First-principles data

Rb4Te2S5 (Cm) / r2SCAN / r2SCAN gap without the coupling 1.56 eV